First-principles data

With transition-state theory on optB88-vdW//r2SCAN+rVV10, we obtain for tetrakis(dimethylamido)hafnium adsorbed on a full inhibitor layer of butanoic acid (bound by nPrCOOH → C4H7O2* + ½ H2; 6.3 per nm²), less one molecule per cell, on bare ruthenium(0001) (1.57 nm² surface unit cell, gas-phase pressure of 10 Pa) (remark: not checked against measurements; with estimated vibrations) a log10 θ_eq of the intact molecule at 250 °C, neglecting reactions of -8.7.
Calculations on the first intermediate in the aqueous cleavage of the Si-N bond of Si(NH2)2(OH)-NHSiH3 (a cluster model of silicon nitride) by F⁻ (3 further explicit waters, etchant at 1 mol/L, associative path; at this point: adduct) with B3LYP-D4/C-PCM yield a length of the Si–N bond to the leaving group of 1.755 Å, a silicon–fluorine distance in the new bond of 1.783 Å and a new bond–leaving group bond angle of 88 degrees.
With r2SCAN+rVV10, we obtain for Hf in place of Zr at the 180° domain wall on (110) in polar orthorhombic (Pca21) Hf0.5Zr0.5O2 (with the tetragonal pattern reversed and the polar layers in register, cations ordered in planes that alternate along c, charge 0, defect at (0.5, 0, 0.5) of the non-polar parent's cell, one defect per 74 Å² of wall) a distance from Hf to its nearest bonded neighbour at the lowest-energy domain-wall site of 2.04 Å, a Bader charge of Hf at its most stable site at the domain wall of 2.73 e, a shortest Hf bond length in the preferred domain of 2.03 Å and a Bader charge on Hf in the energetically favored domain of 2.73 e.
Calculations on ZrO₂ (polar orthorhombic, Pca2_1) co-doped with Y on 12.5% and Ce on 6.25% of cation sites, with charge-compensating vacancies on 3.12% of the O sublattice (mechanically free, single Zr₂₆Y₄Ce₂O₆₂ SQS, monodomain, long axis as 1, polarization as 3, sign of P taken from the fluorite reference) with r2SCAN+rVV10 (remark: not checked against measurements; the polar phase is strongly distorted) yield an elastic stiffness C11 of 325 GPa, an elastic stiffness C22 of 386 GPa, an elastic stiffness C33 of 373 GPa, an elastic stiffness C23 of 126 GPa, an elastic stiffness C13 of 100 GPa and an elastic stiffness C12 of 122 GPa.
With TASK, we obtain for an N dangling bond (backed by three Ga) with S in place of the N near the interface of Al2SiO5 on GaN(0001) (at a depth of 1.2 Å in GaN, measured from interface 2 between its N face (000-1) and Al₂SiO₅) (remark: one site in one model; the same calculation in HSE06 missed its lab check) a thermodynamic charge-state transition energy (+1/0) from the valence band top of GaN of 0.47 eV.
Calculations on F on O's site in amorphous InGaZnO4 (cooled at 3 K/ps) (at an O site originally bonded to Ga at 1.82 Å, Zn at 1.91 Å, In at 2.07 Å, Fermi level at the conduction band minimum, against ½F2 and ½O2) with DD-PBE0 (remark: a learned potential made the glass; not checked against measurements; one site in one model) yield a formation energy in charge state +1 of 0.24 eV.
Calculations on one H2O molecule in SiOₓ glass (x = 1.75, simulated as Si₄₀O₇₀) with r2SCAN+rVV10 (remark: not checked against measurements; the glass is a bond-switching model) yield a median of E_TS − E_gas for permeation over 5 cells (TS: highest point of the easiest path through the glass, gas: free-gas reference state) of 0.27 eV, a median ZPE-corrected permeation barrier over 5 cells, from the free gas to the highest point of the easiest path through the amorphous network of 0.37 eV, a migration barrier from the lowest-energy site to the highest saddle point on the most favorable path through the glass, median across 5 simulation cells of 0.79 eV and a ZPE-corrected diffusion barrier (highest point on the lowest-barrier path through the glass, relative to the most stable site, median of 5 cells) of 0.81 eV.
Calculations on the reaction Al-O + HF → Al-F + H-O of one molecule with one Al-O bond in glassy Zr₂Al₂O₇ (for one 1.74 Å Al–O bond chosen for a low-energy transition state, attacked Al bonded to 4 O, leaving O bonded to 2 Al and 1 Zr at 115° and 129° to that bond) with r2SCAN+rVV10 (remark: this method missed its lab check on reaction energies; a learned potential made the glass; other bonds change too; the search is unsure in glasses with a metal; the molecule splits at another bond first; the attacked bond doesn't fully break) yield a reaction free energy (25 °C, 1 bar of each gas) of -0.42 eV, a reaction free energy (400 °C, 1 bar of each gas) of 0.17 eV and a reaction free energy (900 °C, 1 bar of each gas) of 0.94 eV.
Calculations on the reaction O-Zr(C5H5)(NMe2)2* → O-Zr(C5H5)(NMeCH2)* + HNMe2 (hydrogen transfer between ligands; following O-H* + ZrCp(NMe2)3 → O-Zr(C5H5)(NMe2)2* + HNMe2; the grafted Zr is bonded to one O of the surface) on alpha-cristobalite SiO₂ (101) surface, single silanol coverage 4.9 /nm² (1.63 nm² supercell) with rev-vdW-DF2//r2SCAN+rVV10 (remark: not checked against measurements) yield a reaction energy ΔE before by-product desorption, products adsorbed of 0.65 eV.
Calculations on the reaction Si-H* + aniline → Si-NHPh* + H2 on β-Si3N4(0001) with 6.0 Si-H and 6.0 NH per nm² (1.50 nm² cell, gas at 10 Pa) with transition-state theory on r2SCAN+rVV10 (remark: this method missed its lab check on sticking probabilities) yield a log₁₀ of the net reaction rate per surface site (s⁻¹) at 150 °C, side reactions ignored of -20.2, a log₁₀ of the net reaction rate per surface site (s⁻¹) at 250 °C, side reactions ignored of -16.5, a log₁₀ of the net reaction rate per surface site (s⁻¹) at 350 °C, side reactions ignored of -13.9 and a log₁₀ of the net reaction rate per surface site (s⁻¹) at 450 °C, side reactions ignored of -12.0.
Calculations on CHNH adsorbed on Al/Ir-terminated IrAl(110) with rev-vdW-DF2 yield a closest C(ads)–Ir(surf) contact of 2.02 Å, a closest N(ads)–Al(surf) contact of 1.95 Å, a closest N(ads)–Ir(surf) contact of 2.25 Å, a C–H bond distance in the adsorbate of 1.10 Å, a C–N bond distance in the adsorbate of 1.38 Å and a N–H bond distance in the adsorbate of 1.03 Å.
Calculations on silver orthoborate (Ag₃BO₃) (space group R32, rhombohedral) (geometry optimized at the r²SCAN level) with HSE06 + Boltzmann transport with a constant mean free path (remark: the same calculation in r2SCAN missed its lab check; its Fermi surface is small, so slight doping could change this greatly; the lattice has imaginary phonons at 295 K in one or more functionals) yield a 295 K Hall concentration (unsigned, from the mean Hall coefficient) of 0.00499 ×10²² cm⁻³ and a Hall mobility at 295 K normalized to a 1 nm mean free path of 10.3 cm²/Vs.
Calculations on gaseous Mo(NtBu)F2⁻ (doublet, anion of: (tert-butylimido)difluoromolybdenum) with PBE0-D3(BJ)//ωB97X-D3(BJ) yield an electronic energy of the quartet relative to the doublet of 0.22 eV.
With CCSD(T)//ωB97X-D3(BJ), we obtain for the GaCl + Br⁻ channel of DEA to gaseous GaClBr (remark: not checked against measurements) a thermodynamic energy threshold E_thr at 0 K of -1.85 eV.
Calculations on the band of the wag of GeH2 bonded to two Si (mixed with the twist of GeH2 bonded to two Si; 2 modes per cell) at the reacting site before the step H* + H* → H2(g) (with one atom from each of two neighbouring top atoms that aren't dimerised (GeH-H and GeH-H); each site atom also has an outer H) on H-covered Si(001)-2×1 (2.4 nm² cell) with r2SCAN+rVV10 yield a min. harmonic freq. in the band of 585 cm^-1 and a position of the band's highest-lying mode in the harmonic approximation of 594 cm^-1.
With B2GP-PLYP-D3(BJ)//ωB97X-D3(BJ), we obtain for gaseous RhS⁺ (quintet, cation of: rhodium monosulfide) (remark: the singlet is spin-contaminated, so the true gap may differ much) a ΔE(quintet → singlet) excluding zero-point energy of 0.49 eV.